We ran r2SCAN on a neutral O vacancy in SrCaPdO3 (C2/m) (site 4i at 0.0 0 0.28, O-rich) and found that its unrelaxed defect formation energy is 3.78 eV and its ΔM_tot is 0.0 μB.

We ran r2SCAN on the Vac_O⁰ defect in SnBi₁₂O₂₀ (I23, No. 197) (Wyckoff 8c, x = 0.39, y = 0.39, z = 0.39, oxygen-rich) and found that its unrelaxed defect formation energy is 3.39 eV and its ΔM_tot is 0.0 μB.

When the Vac_Ac⁰ defect in NpAcN₃ (R-3c, No. 167) (Ac-rich) is calculated with r2SCAN, the unrelaxed defect formation energy is 10.40 eV and the ΔM_tot is 1 μB.

When the Vac_Ge⁰ defect in CrB-type YGe (Ge-rich) is calculated with r2SCAN, the unrelaxed defect formation energy is 2.63 eV.

We ran r2SCAN on the Vac_Ba⁰ defect in Al₅Mg₁₂Ba₂ (R-3m, No. 166) (Ba-rich) and found that its unrelaxed defect formation energy is 2.95 eV.

When the Vac_Ta⁰ defect in M'-TaYO₄ (P2/c, No. 13) (Ta-rich) is calculated with r2SCAN, the unrelaxed defect formation energy is 19.09 eV and the ΔM_tot is 1 μB.

When a neutral Ru vacancy in CaRu2As2 (I4/mmm) (Ru-rich) is calculated with r2SCAN, the unrelaxed defect formation energy is 1.09 eV and the ΔM_tot is 0.0 μB.

When a neutral Ga vacancy in Zr5Ga3 (P63/mcm) (Ga-rich) is calculated with r2SCAN, the unrelaxed defect formation energy is 3.34 eV and the ΔM_tot is -1.8 μB.